Calculated properties

According to DFT-PBE, Ni2CuAl(110) surface (Pmm2, orthorhombic) (slab thickness = 8.3 Å) has an electronic density of states near the Fermi level (within about 0.2 eV) of 0.638 states/eV per atom.

According to DFT-PBE, PdNi(11-20) surface (R-3m, rhombohedral) (slab thickness = 5.3 Å) has an electronic density of states near the Fermi level (within about 0.2 eV) of 1.685 states/eV per atom, a spin polarisation in the vicinity of the Fermi level of -81.25 % and a largest local magnetic moment (spin contribution) of 0.935 μ_B.

According to DFT (r2SCAN), HfZrSi2 (P2_1/m, monoclinic) has an electronic density of states near the Fermi level (within about 0.2 eV) of 0.219 states/eV per atom.

According to DFT-PBEsol, Zn2C(001) surface (P4_2/mnm, tetragonal) (slab thickness = 6.6 Å) has an electronic density of states near the Fermi level (within about 0.2 eV) of 0.225 states/eV per atom.